DFT results

formula; space group; case; method; remark; outward displacement from the bulk site [Å]; lateral displacement from the bulk site [Å]; Bader charge [e]; shortest Nb-Nb distance [Å]
Nb (niobium metal); Im-3m; (211) surface plane, 16.2 Å thick slab, relaxed (1×1) surface, cleaved between atomic layers 1.35 Å apart, Nb atom 1.15 Å below the topmost atom; DFT-r2SCAN; r2SCAN probably overstates the clean faces' magnetism; -0.02; 0.07; 0.04; 2.824